First-principles data

Task: estimate the r2SCAN result for the point defect V_Ta⁰ in AlTaO₄ (Pbcn) (48-atom cell).
Answer: mean outward shift of the defect site's first shell of neighbours 0.143 Å and largest shift of a host atom 0.290 Å

Q: What does PBEsol give for the point defect V_Pt⁰ (4-fold site) in CoPt₃O₆ (Cmmm) (30-atom cell) (remark: not the ground state)?
A: The mean outward shift of the defect site's first shell of neighbours is 0.009 Å and the largest shift of a host atom is 0.310 Å.

Task: estimate the LDA result for the point defect V_Ge⁰ (next to 1 Ge and 3 Si) in ordered Ge₀.₇₅Si₀.₂₅ (P6₃mc) (32-atom cell).
Answer: mean outward shift of the defect site's first shell of neighbours -0.601 Å and largest shift of a host atom 2.244 Å

Task: estimate the LDA result for the point defect V_Sc⁰ (site 2 of 3) in YSc₅N₆ (P3̄m1) (36-atom cell).
Answer: mean outward shift of the defect site's first shell of neighbours 0.162 Å and largest shift of a host atom 0.163 Å

Q: What does PBEsol give for the point defect V_Si⁰ (next to 4 Ni) in CoNi₃Si₈ (Pmmm) (24-atom cell)?
A: The mean outward shift of the defect site's first shell of neighbours is 0.011 Å and the largest shift of a host atom is 0.042 Å.

Q: What does PBEsol give for the point defect V_Cs⁰ in Cs₂AgInCl₆ double perovskite (30-atom cell)?
A: The mean outward shift of the defect site's first shell of neighbours is 0.064 Å and the largest shift of a host atom is 0.105 Å.

Task: estimate the r2SCAN result for the point defect V_Si⁰ (site 5 of 5) in ordered WGe₀.₂₅Si₁.₇₅ (Amm2) (24-atom cell).
Answer: mean outward shift of the defect site's first shell of neighbours -0.025 Å and largest shift of a host atom 0.137 Å

Q: What does rev-vdW-DF2 give for the point defect V_S⁰ (site 1 of 4) in NbW₂SnS₈ (P6̄m2) (36-atom cell)?
A: The mean outward shift of the defect site's first shell of neighbours is 0.017 Å and the largest shift of a host atom is 0.095 Å.

Task: estimate the PBE result for the point defect Ga_In⁰ (next to 3 As and 1 P) in In₃Ga₂P₃As₂ (Cm) (30-atom cell).
Answer: mean outward shift of the defect site's first shell of neighbours -0.140 Å and largest shift of a host atom 0.163 Å

Task: estimate the PBEsol result for the point defect V_O⁰ (3-fold site) in YNbO₄ (P2/c) (24-atom cell) (remark: doubtful: the result may have an error that comes from the set-up or the analysis).
Answer: mean outward shift of the defect site's first shell of neighbours -0.143 Å

Task: estimate the PBE result for the point defect Vac_Ti⁰ in VTiSi₂ (Pmmm) (32-atom cell).
Answer: mean outward shift of the defect site's first shell of neighbours -0.079 Å and largest shift of a host atom 0.130 Å

Q: What does PBEsol give for a neutral F vacancy in SrBaF4 (P4/mmm) (24-atom cell)?
A: The mean outward shift of the defect site's first shell of neighbours is 0.004 Å and the largest shift of a host atom is 0.070 Å.

Q: What does PBEsol give for the point defect V_Sr⁰ in SrGa₂ (P6/mmm) (24-atom cell)?
A: The mean outward shift of the defect site's first shell of neighbours is -0.011 Å and the largest shift of a host atom is 0.011 Å.

Task: estimate the PBE result for the point defect Ga_In⁰ in InGaO₃ (R32) (40-atom cell).
Answer: mean outward shift of the defect site's first shell of neighbours -0.113 Å and largest shift of a host atom 0.171 Å

Task: estimate the PBE result for the point defect V_Mg⁰ (6-fold site) in α-Mg₃Sb₂ (30-atom cell).
Answer: mean outward shift of the defect site's first shell of neighbours 0.059 Å and largest shift of a host atom 0.111 Å

Q: What does r2SCAN give for the point defect V_Mo⁰ in ordered W₀.₈₇₅Mo₀.₁₂₅ (P4̄m2) (32-atom cell)?
A: The mean outward shift of the defect site's first shell of neighbours is -0.032 Å and the largest shift of a host atom is 0.097 Å.

Task: estimate the PBE result for the point defect V_N⁰ (next to 3 Ti and 3 Zr) in HfZrTiN₃ (P3m1) (24-atom cell).
Answer: mean outward shift of the defect site's first shell of neighbours 0.067 Å and largest shift of a host atom 0.100 Å

Task: estimate the PBEsol result for the point defect V_Ge⁰ (next to 4 Ge) in Ge₇C (P4̄3m) (32-atom cell).
Answer: mean outward shift of the defect site's first shell of neighbours -0.411 Å and largest shift of a host atom 0.461 Å

Task: estimate the PBE result for the point defect Al_Sb⁰ (site 5 of 5) in InGa₃AlSb₅ (Imm2) (30-atom cell).
Answer: mean outward shift of the defect site's first shell of neighbours -0.138 Å and largest shift of a host atom 0.164 Å

Q: What does PBEsol give for the point defect Ru_Ni⁰ in RuNiAl₂ (Fm3̄m) (32-atom cell)?
A: The mean outward shift of the defect site's first shell of neighbours is -0.011 Å and the largest shift of a host atom is 0.041 Å.

Task: estimate the PBEsol result for the point defect V_P⁰ (next to 4 Ga) in Ga₂AlP₂Sb (Imm2) (under -2.25% of biaxial strain in the (001) plane ({001} on the underlying tetragonal axes), 30-atom cell).
Answer: mean outward shift of the defect site's first shell of neighbours -0.390 Å and largest shift of a host atom 0.748 Å

Task: estimate the PBEsol result for the point defect V_C⁰ (next to 4 Ta and 2 Zr) in ZrTa₄C₅ (I4/m) (30-atom cell).
Answer: mean outward shift of the defect site's first shell of neighbours 0.074 Å and largest shift of a host atom 0.123 Å

Task: estimate the PBE+D3(BJ) result for a neutral Se-on-Zr antisite in ZrSSe (P63mc) (24-atom cell).
Answer: mean outward shift of the defect site's first shell of neighbours 0.079 Å and largest shift of a host atom 0.205 Å

Task: estimate the PBEsol result for the point defect V_Zn⁰ (12-fold site) in Ir₂Zn₁₁ (I4̄3m) (26-atom cell).
Answer: mean outward shift of the defect site's first shell of neighbours -0.099 Å and largest shift of a host atom 0.258 Å